According to r2SCAN, orthorhombic Sc11Pd4Al9 (No. 65) has a mean Bader basin volume (Sc) of 12.0 Å³, a mean Bader basin volume (Pd) of 25.5 Å³ and a mean Bader basin volume (Al) of 24.4 Å³. According to HSE06, monoclinic KBOF2 (No. 14) has a calculated band gap of 8.1 eV. According to r2SCAN+U, trigonal RbMnPuBr6 (No. 163) has an energy of formation of -1.8 eV per atom. According to r2SCAN+rVV10, triclinic C19H16ClNO2 (No. 2) has a mean Bader charge (C) of 0.16 e, a mean Bader charge (H) of 0.06 e, a mean Bader charge (O) of -1.19 e, a mean Bader charge (N) of -1.28 e and a mean Bader charge (Cl) of -0.26 e. At the HSE06 level, monoclinic NaTm(CO3)2 (No. 15) (remark: 4f levels left out) shows a calculated band gap of 6.2 eV. At the r2SCAN level, orthorhombic Ni5In3Ge2 (No. 63) shows an electrons per atom (filled shells, Ni 3d) of 8.9, a band centre from the Fermi level (filled shells, Ni 3d) of -2.02 eV, an electrons per atom (filled shells, In 5s) of 1.1, a band centre from the Fermi level (filled shells, In 5s) of -6.51 eV, an electrons per atom (filled shells, In 5p) of 2.2 and a band centre from the Fermi level (filled shells, In 5p) of -4.28 eV. At the r2SCAN level, trigonal ZnAm6Si2S14 (No. 143) shows a mean Bader charge (Zn) of 0.97 e, a mean Bader charge (Am) of 1.79 e, a mean Bader charge (Si) of 2.72 e and a mean Bader charge (S) of -1.22 e. At the r2SCAN + SOC level, monoclinic Ag2ZnF8 (No. 14) shows a valence spin splitting of 0.00 meV, a valence spin splitting coefficient α of 0.00 eV Å, a conduction spin splitting of 0.00 meV and a conduction spin splitting coefficient α of 0.00 eV Å. At the r2SCAN+rVV10 level, monoclinic RbAgCdBr4 (No. 11) shows a hole mass (along b) of 0.61 m_e and a hole mass (at 10° from [10−1]) of 15 m_e. At the r2SCAN level, orthorhombic SrPd6Ag6 (No. 71) shows a resistivity times mean free path along worst axis of 20.4 ×10⁻¹⁶ Ω m². According to r2SCAN, δ-AuSn (remark: metallic, and in good metals electrons carry most of the heat) has an electronic thermal conductivity by Wiedemann Franz at 300 K of 61 W/(m K), a bulk over shear modulus of 3.71, a longitudinal sound speed of 3.20 km/s, a transverse sound speed of 1.42 km/s, a mean sound speed of 1.61 km/s, a Debye temperature of 168 K and a minimum lattice thermal conductivity of 0.42 W/(m K). According to r2SCAN, rhombohedral SrPd4In2Al (No. 166) has a nearest neighbours (Pd–Al) of 2.45 Å, a nearest neighbours (Pd–In) of 2.65 Å and a nearest neighbours (Sr–Pd) of 3.32 Å.